Simulation summary

Crystal	Space group	Functional	Remark	Net magnetic moment [μB/atom]
LiCaGaN$_{2}$	P2$_{1}$/c	r2SCAN meta-GGA	-	0.00
Zn$_{8}$ScTi$_{7}$F$_{48}$	R$\bar{3}$	r2SCAN0	the magnetic order is undecided	0.02
chalcopyrite-type ZnSiP$_{2}$	-	HSE06+D3	-	0.00
InSbTe$_{4}$	C2/m	r2SCAN+rVV10	-	0.00
Sc3SiS2	C2/m	r2SCAN+rVV10	-	0.00
CsLa2I7	Cmmm	r2SCAN+rVV10	-	0.00
Y$_{7}$Pt$_{3}$	P6$_{3}$mc	r2SCAN meta-GGA	-	0.25
orthorhombic perovskite PrInO$_{3}$	-	r2SCAN+rVV10	4f moments left out	0.00